Simulation summary

Q: What does r²SCAN+rVV10 give for GaPSe3S [P1]?
A: The m*<sub>DOS</sub> (electrons) is 0.73 mₑ, the effective DOS N<sub>c</sub> (T = 300 K) is 1.6e+19 cm^-3, the energy separation between the two lowest conduction bands is 0.90 eV, the m<sub>h</sub> is 0.76 mₑ, the m<sub>h</sub>* (DOS) is 0.73 mₑ and the N<sub>v</sub> at 300 K is 1.6e+19 cm^-3.

Q: What does r2SCAN give for HfPd<sub>9</sub>Cu<sub>2</sub> [P4/mmm, No. 123]?
A: The Fermi-level DOS including spin-orbit effects is 0.78 per eV per atom.

Task: estimate the r2SCAN result for Zr<sub>3</sub>MnNi<sub>8</sub> [R3m, No. 160].
Answer: Zr 4d partial density of states at the Fermi level per eV per Zr atom 0.64, Mn 3d partial density of states at the Fermi level per eV per Mn atom 0.29 and Ni 3d partial density of states at the Fermi level per eV per Ni atom 0.40

Task: estimate the r²SCAN+U result for RbCdVF<sub>6</sub> [Imma, No. 74].
Answer: minimum V–F interatomic distance 1.91 Å, minimum Cd–F interatomic distance 2.15 Å and minimum Rb–F interatomic distance 2.89 Å

Q: What does r²SCAN+U give for Ag<sub>2</sub>NpO<sub>4</sub> [C2/m, No. 12]?
A: The average Bader charge of Ag is 0.68 e, the average Bader charge of Np is 2.80 e and the average Bader charge of O is -1.04 e.

Task: estimate the r2SCAN result for Mg<sub>4</sub>AuSn<sub>3</sub> [P4/mmm, No. 123].
Answer: unscreened free-carrier plasma energy ħω_p 8.79 eV, smallest principal Drude plasma energy ħω_p 6.13 eV, lowest plasmon energy 12.78 eV, −ε<sub>1</sub>/ε<sub>2</sub> at 633 nm 1.6, opaque-surface solar absorptance α<sub>sol</sub> 17 % and visible light transmission (VLT) through a 10 nm film 22 %

Q: What does r2SCAN give for Hf<sub>4</sub>Co<sub>2</sub>Zn<sub>5</sub> [P2/m, No. 10]?
A: The largest magnetic moment from the spin density integrated over an atomic sphere is 0.65 μ_B.

Task: estimate the r2SCAN result for Ba8Pd2PtIn [P2/m].
Answer: density of states at the Fermi energy 0.57 per eV per atom